Calculations on tantalum hemicarbide (Pnnm, No. 58) with r2SCAN yield an imaginary part of the dielectric constant due to interband transitions at 3 eV of 16 and an imaginary part of the dielectric constant due to interband transitions at 5 eV of 12.

Calculations on MgSc2I6 (C2/m, No. 12) with r2SCAN+rVV10 shifted to the HSE06 gap yield a nb(589 nm) of 1.71, a principal refractive index at 589 nm (23° from a) of 2.35 and a refractive index n for 589 nm light polarised at 42° to the c axis of 2.94.

Calculations on Y3Ag2Zn4 (C2/m, No. 12) with r2SCAN yield an avg. Bader charge (Y) of 1.67 e, an avg. Bader charge (Ag) of -1.14 e and an avg. Bader charge (Zn) of -0.68 e.

With r2SCAN, we obtain for Sr2NiRh4Sn3 (P-4m2) a heat of formation of -0.52 eV atom⁻¹.

With r2SCAN with spin–orbit coupling, we obtain for ZrCrGe (Pnma, No. 62) a magnetic anisotropy constant K of 0.12 MJ/m³ and a magnetic anisotropy energy (MAE) of 0.039 meV per magnetic atom.

With r2SCAN, we obtain for Ti2Mn2Rh2GaAl (P-4m2, No. 115) a ⟨μ_spin(Mn)⟩ including induced moments of 3.93 μ_B.

With r2SCAN, we obtain for Sc3RhGa5 (Amm2) an imaginary part of the dielectric constant due to interband transitions at 0.5 eV of 35, an imaginary part of the dielectric constant due to interband transitions at 0.75 eV of 27, an imaginary part of the dielectric constant due to interband transitions at 1 eV of 31, an imaginary part of the dielectric constant due to interband transitions at 1.25 eV of 28, an imaginary part of the dielectric constant due to interband transitions at 1.5 eV of 26 and an imaginary part of the dielectric constant due to interband transitions at 2 eV of 23.

With r2SCAN, we obtain for ZrAu6Zn (C2/m, No. 12) a 44 component of the elastic stiffness tensor in Voigt notation of 41.0 GPa, a 55 component of the elastic stiffness tensor in Voigt notation of 20.2 GPa, a 66 component of the elastic stiffness tensor in Voigt notation of 36.7 GPa, a 15 component of the elastic stiffness tensor in Voigt notation of -18.1 GPa, a 25 component of the elastic stiffness tensor in Voigt notation of -3.3 GPa and a 35 component of the elastic stiffness tensor in Voigt notation of 12.4 GPa.

With r2SCAN+rVV10, we obtain for CsKLiBr3 (Cmcm, No. 63) a me* of 0.40 mₑ.

Calculations on Ba3LaO4 (I4/mmm) with r2SCAN yield a B0 of 86 GPa.

Calculations on NiRh2Te2 (Ibam, No. 72) with r2SCAN yield a product of resistivity and electron mean free path along the least favourable axis of 33.8 ×10⁻¹⁶ Ω m².

With r2SCAN+rVV10, we obtain for NaLa2InSe4 (P2/m) a me* of 0.78 mₑ.

With r2SCAN, we obtain for manganese thiocyanate (C2/m, No. 12) a ⟨μ_spin(Mn)⟩ including induced moments of 4.94 μ_B.

Calculations on Na2MgSiO4 (Pna21) with r2SCAN yield a me* of 0.46 mₑ.

Calculations on CaNi2Zn10 (Fmmm) with r2SCAN yield an occupation n_3d per Ni atom of 9.1, an EF-referenced center of mass of the occupied Ni 3d partial DOS of -1.82 eV, an occupation n_3d per Zn atom of 10 and an EF-referenced center of mass of the occupied Zn 3d partial DOS of -7.66 eV.

Calculations on CsK2TlBr6 (R3, No. 146) with HSE06 yield a theoretical min. direct gap of 3.02 eV, a bandgap calculated with spin–orbit coupling (SOC) of 2.82 eV and a theoretical minimum vertical band gap in the presence of SOC of 2.90 eV.